Simulation summary

RPBE//rev-vdW-DF2 predicts that the MoN(PF3) adsorbate on the mixed molybdenum/nitrogen termination of beta-Mo2N(001) (remark: the same calculation in rev-vdW-DF2 missed its lab check) has a reaction energy of formation from solid molybdenum and the gases HF, PH3, NH3 and H2 of -0.08 eV.

r²SCAN+rVV10//rev-vdW-DF2 gives Co(tmeda)Cl adsorbed on Co/Si-terminated CoSi(100) precovered with 16.6 Si per nm² (1.56 nm² cell, tmeda: tetramethylethylenediamine) (remark: the same calculation in rev-vdW-DF2 missed its lab check on clean surfaces; an adsorbed state may be short-lived; the slab's lower magnetic state isn't used) a reaction energy of formation from solid cobalt and the gases CH4, NH3, HCl and H2 of 3.47 eV.

RPBE//rev-vdW-DF2 predicts that Mo(N(CH3)2)3 adsorbed on Si-terminated tetragonal MoSi2(112) (remark: the same calculation in rev-vdW-DF2 missed its lab check) has a reaction energy to form it from solid molybdenum and gaseous CH4, NH3 and H2 of 6.34 eV.

r²SCAN+rVV10//rev-vdW-DF2 gives CHCCHCHCO on Mo(110) (remark: the same calculation in rev-vdW-DF2 missed its lab check) a formation energy referenced to gas-phase CH4, H2O and H2 of 3.47 eV.

hybrid DFT (HSE06) predicts that V_O defect in the interface region of Al2O3 on GaN(0001) (1.1 Å inside the a-Al2O3 layer, measured from interface 2 with the N-face (000-1) of GaN, site bonded to 3 Al atoms, with the Fermi level at the GaN VBM and the O2 molecule as the chemical-potential reference) (remark: one site in one model; a nearby site is lower; a lower state of another sort isn't counted; a lower structure may be missing; not checked against measurements) has a defect formation energy in charge state +2 of 3.21 eV.

RPBE//rev-vdW-DF2 gives Rh(CH2CHCH2)2(CH2CHCH) on Si-terminated RhSi(011) (MnP prototype, axes b < a < c) (remark: the same calculation in rev-vdW-DF2 missed its lab check) a formation energy, ΔE_form, using solid Rh, CH4 gas and H2 gas as references of 11.15 eV.

HISS predicts that substitutional N at the O site in a-InGaZnO with In:Ga:Zn = 2:2:1 (for EF at the conduction band minimum and ½N2 and ½O2 reservoirs, at the oxygen site formerly bound to gallium at 1.83 and 1.87 Å and indium at 2.19 Å) (remark: a learned potential made the glass; not checked against measurements, and a related check on crystals missed; one site in one model) has a formation energy in charge state +1 of 6.74 eV and a formation energy in charge state -1 of 4.19 eV.

HISS gives Al-site In near the a-Al2O3/a-InGaZn4O7 interface (0.2 Å into the amorphous InGaZn4O7 from interface 1, at a site bonded to 5 O, Fermi level at the VBM of amorphous InGaZn4O7, against tetragonal In and fcc Al) (remark: one site in one model; a hybrid's energy for a metal is a doubtful reference; not checked against measurements) a defect formation energy in charge state 0 of 3.80 eV.

HSE06 (relaxed in HSE06) predicts that one added water molecule (whole or as two hydroxyls) in amorphous In-Zn oxide (In:Zn = 5:1) (mean over sites beside voids, Fermi level at the conduction band minimum, against water vapour) (remark: a learned potential made the glass; not checked against measurements, and a related check on crystals missed; without dispersion) has a formation energy (charge 0, as two hydroxyls) of -1.17 eV and a formation energy (charge 0, as a whole molecule) of -0.45 eV.

hybrid DFT (HSE06) predicts that H_i in low-density a-InGaZnO4 (ρ = 4.75 g/cm³) (mean of 3 sites, hydroxyl O bonded to 1 In + 1 Ga, EF = E_CBM, relative to ½H2) (remark: a learned potential made the glass; not checked against measurements) has a formation energy in charge state +1 of -0.55 eV.

hybrid DFT (HSE06) gives O interstitial in amorphous In-Ga-Zn-O (In:Ga:Zn = 2:3:1) (site whose q = 0 relaxed structure is a peroxide, In–O distances 2.11 and 2.17 Å to one O and 2.12 and 2.12 Å to its partner, n-type limit with EF at the CBM, ½O2 reservoir) (remark: a learned potential made the glass; not checked against measurements, and a related check on crystals missed; a single hole may be bound too weakly; one site in one model; a lower form of another sort isn't counted) a formation energy in charge state -1 of 0.31 eV.

rev-vdW-DF2 gives CH2* on Si-terminated TiSi2(021) (C49 phase, cell with a < c < b) (remark: this method missed its lab check) a ΔE_form (ref. CH4(g) and H2(g)) of 0.59 eV.

optB88-vdW//rev-vdW-DF2 predicts that CHOH adsorbed on a (0001) ruthenium surface already carrying 1.3 ethylcyclopentadienyl ligands per square nanometer (in-plane cell area 1.59 nm²) (remark: the same calculation in rev-vdW-DF2 missed its lab check on clean surfaces; an adsorbed state may be short-lived) has a formation energy referenced to gas-phase CH4, H2O and H2 of 1.28 eV.

DFT (r2SCAN) gives interstitial Cl in amorphous In2O3 (at a site where it rests at charge -1 as a chloride ion, with Cl bonded to In at 2.67 Å, In at 2.73 Å, In at 2.75 Å, In at 2.77 Å, In at 2.90 Å, Fermi level at the conduction band minimum, against ½Cl2) (remark: a learned potential made the glass; not checked against measurements; one site in one model) a formation energy in charge state -1 of -0.17 eV.

r²SCAN+rVV10//rev-vdW-DF2 gives CH3C(O)2CC(CH2)O on Rh(211) (remark: the same calculation in rev-vdW-DF2 missed its lab check; the slab's lower magnetic state isn't used) a formation energy referenced to gas-phase CH4, H2O and H2 of 5.49 eV.

rev-vdW-DF2 predicts that adsorbed C2H5 on Co/Si-terminated CoSi2(110) (remark: this method missed its lab check) has a ΔE_form (ref. CH4(g) and H2(g)) of 0.78 eV.

RPBE//rev-vdW-DF2 predicts that adsorbed CH3C(C)NCHCHN on Al/Ni-terminated NiAl(110) (remark: the same calculation in rev-vdW-DF2 missed its lab check) has a formation energy referenced to gas-phase CH4, NH3 and H2 of 8.66 eV.

HISS predicts that V_O defect in amorphous In-Ga-Zn oxide, In/Ga/Zn = 10/1/1 (mean over sites, EF = E_CBM, vs. ½O2) (remark: a learned potential made the glass; not checked against measurements) has a formation energy in charge state +2 of 3.18 eV.

rev-vdW-DF2 gives adsorbed Al(C2H5)3Cl on Al/Rh-terminated RhAl(110) (remark: this method missed its lab check) a reaction energy to form it from solid aluminum and gaseous CH4, HCl and H2 of 2.01 eV.

DD-PBE0 gives one F atom replacing one O atom in amorphous In-Ga oxide (In:Ga atomic ratio 3:1) (oxygen position formerly bound to gallium (1.85 Å) and indium (2.17, 2.31, 2.32 Å), electron chemical potential at the CBM, atomic references ½F2 and ½O2) (remark: a learned potential made the glass; not checked against measurements; one site in one model) a formation energy in charge state +1 of -0.33 eV.

r²SCAN+rVV10//rev-vdW-DF2 predicts that CH3CH2CH2C* on Al-terminated RuAl(100) (remark: the same calculation in rev-vdW-DF2 missed its lab check) has a ΔE_form (ref. CH4(g) and H2(g)) of 4.34 eV.

HISS gives silicon interstitial close to the SiO2/Si3N4 interface (6.6 Å into the amorphous Si3N4 from interface 2, bonded to 4 N at charge +4, bonded to 1 H + 2 N + 1 Si at charge -2, Fermi level at the VBM of amorphous Si3N4, against Si) (remark: one site in one model; the defect moves or rebonds away from this site; not converged with the cell's size; not checked against measurements) a defect formation energy in charge state +3 of -5.64 eV and a defect formation energy in charge state +2 of -4.79 eV.

rev-vdW-DF2 predicts that adsorbed Co(PF3)3 on Al/Co-terminated CoAl(110) (remark: this method missed its lab check; some starts fell apart, so it may be short-lived) has a reaction energy to form it from solid cobalt and gaseous HF, PH3 and H2 of -7.34 eV.

HISS predicts that interstitial molecular O2 in amorphous In-Ga-Zn-O with In:Ga:Zn of 1:3:2 (next to a void, where at charge 0 it settles as triplet-state O2, both O atoms lacking metal bonds, Fermi level at the bottom of the conduction band, O2 gas as the reference state) (remark: a learned potential made the glass; not checked against measurements, and a related check on crystals missed; without dispersion; one site in one model) has a formation energy in charge state 0 of 1.13 eV, a formation energy in charge state -1 of -0.38 eV and a formation energy in charge state -2 of -1.79 eV.